Computed values

Ir(111), with a quarter layer of O in fcc hollows (2×2), surface Ir atom (bonded to 9 Ir, and to N of the adsorbate; 1.1 Å below the adsorbate-free surface's top heavy atom) beside reacted SiH3(NEt2) (split into C4H11NSi (on Ir and O), OH (with O from the slab, with no bond to the surface) and H (on Ir)), coverage 0.98 per nm² / r2SCAN+rVV10 (remark: other products may be lower) / shortest Ir–Ir bond: 2.68 Å / longest Ir–Ir bond length: 2.77 Å / d(Ir–N_ads): 2.24 Å